DFT results

| Formula | Case | Theory | Remark | Bulk value of the average out-of-plane cation–anion polar shift [Å] |
|---|---|---|---|---|
| Pca2_1 Hf0.5Zr0.5O2(111) ferroelectric capacitor with Pt(111) electrodes under short-circuit boundary conditions | 6 cation planes thick, ordered alloy, fcc Pt strained to fit the film, abrupt single-domain model, polarization counted from cubic fluorite, with Si in place of all the outermost cations at its top interface, polarized toward the top interface | r2SCAN+rVV10 | not checked against measurements | 0.17 |
| wurtzite AlN(0001) film sandwiched between two Pt(111) electrodes under short-circuit boundary conditions | 8 cation planes thick, fcc Pt strained to fit the film, abrupt single-domain model, with 1/3 H added for each outermost cation at its top interface, polarized toward the top interface | r2SCAN+rVV10 | not checked against measurements | 0.59 |
| short-circuited capacitor of tetragonal P4mm PbZr0.5Ti0.5O3(001) with Rh-terminated RhAl(001) electrodes | 17 cation planes thick, ending in (Zr,Ti)O2, ordered alloy, CsCl-type RhAl strained to fit the film, abrupt single-domain model | r2SCAN+rVV10 | not checked against measurements | 0.42 |